Calculated properties

With Hartree-Fock, we obtain for titanite-type CaGe2O5 (C2/c) a median optical excitation energy of 22.17 eV.
With LDA, we obtain for YFe4Cu3O12 (Im-3) (spins up-up-down-down) a calculated band gap Eg of 0.00 eV.
With MACE-MPA-0 (machine-learned potential), we obtain for PtSbS (P213) (at 6 GPa) a mean atomic volume of 19.4 Å3/atom.
With PBEsol+DMFT, we obtain for FeRuPt4Ni4 (P4mm) (-0.75% biaxial strain in the (110) plane) a maximum long-time d-shell magnetic moment in the paramagnetic phase of 2.468 μB and a largest equal-time local magnetic moment of any d shell of 2.716 μB.
With PBEsol, we obtain for Cu2SnTe3 (Imm2) (at 3 GPa) a density of states within about 0.2 eV of the Fermi energy of 0.126 states/eV per atom.
With LDA (VWN), we obtain for ZnAu2Ga (P63/mmc) (on the lattice of MgAu2Ga) a density of states within about 0.2 eV of the Fermi energy of 0.206 states/eV per atom.
Calculations on AgCu3Al6 (P3m1) with LAK yield a density of states within about 0.2 eV of the Fermi energy of 0.237 states/eV per atom.
Calculations on Mg2Mn2S3Te (Cm) (spins up-up-down) with LDA yield a maximum local spin moment of 4.365 μB and a ΔE vs. the calculation with initially parallel spins of -244.0 meV per Mn atom.
Calculations on Ni5InP (P4/mmm) with SevenNet-l3i5 (machine-learned potential) yield a formation energy from the elements of -0.31 eV/atom.
With LAK, we obtain for AlB2-type CrB2 (P6/mmm) (+1% uniaxial strain along [0001], other dimensions held) a net spin moment of 0.00 μB per atom.
Calculations on SrTe3 (P-421m) (at 2 GPa) with r2SCAN yield a calculated direct band gap of 1.104 eV.
Calculations on ordered ScAs0.5Sb0.5 (Fd-3m) with r2SCAN yield a formation energy from the elements of -1.35 eV/atom.
Calculations on Sr2SI2 (R-3m) with BEEF-vdW yield a K0 of 14 GPa.
With PBEsol, we obtain for Pb2S3 (C2/c) a directional harmonic mean hole mass ⟨1/mh*⟩⁻¹ of 0.372 mₑ.
Calculations on YRh2B2C (I4/mmm) with HSE06 yield a calculated band gap Eg of 0.00 eV.
With rVV10, we obtain for C22H32Se4 (P-1) a K0 of 13 GPa.
Calculations on wurtzite CdTe (P63mc) (+2.4% shear strain between [11-20] and [1-100]) with Stillinger-Weber (force field) yield an energy difference ΔE with respect to the unstrained lattice of 0.961 meV per atom and a shear component of the stress tensor of 0.368 GPa.
With WC, we obtain for Ca4Bi2O (I4/mmm) (+1.5% uniaxial strain along [100]) a calculated band gap Eg of 0.74 eV.
With HSE06, we obtain for tetragonal AgGaS2 (+1% uniaxial strain along [100]) a calculated band gap Eg of 2.27 eV. Experiment gives unstrained AgGaS2 (I-42d) a band gap of 2.73 eV (direct).
Calculations on CuHg2AlTe4 (Pmn21) with PET-OMAD-S+D3(BJ) (machine-learned potential) yield a lowest ω_opt(Γ) (< 0 if imaginary) of 13.74 cm⁻¹.
Calculations on Ir7Ni (Fm-3m) (+3% uniaxial strain along [110]) with OFR2 yield a net spin moment of 0.27 μB per atom.
With LDA, we obtain for RhCu4Al5 (C2/m) (remark: doubtful: it includes the strain energy of another functional's geometry) a formation energy from the elements of -0.38 eV/atom.
Calculations on Al8N2AsP3Sb2 (C2) (on the lattice of Ga8N2AsP3Sb2) with r2SCAN yield a strong-absorption onset (α = 10 μm⁻¹) of 2.278 eV, an optical reflectivity at a wavelength of 589 nm of 33.91 %, a refractive index n (λ = 589 nm) of 3.785, an imaginary refractive index (589 nm) of 0.098, a refractive index n (λ = 193 nm) of 1.716 and an imaginary refractive index (193 nm) of 2.516.
With MACE-MPA-0 (machine-learned potential), we obtain for AuCo2InSn4 (P-3m1) an arithmetic mean of the Voigt and Reuss shear moduli of 37.04 GPa, an E_VRH of 96.41 GPa, a C11 of 129.9 GPa, a C12 of 54.52 GPa, a C13 of 48.83 GPa and a C33 of 167.2 GPa.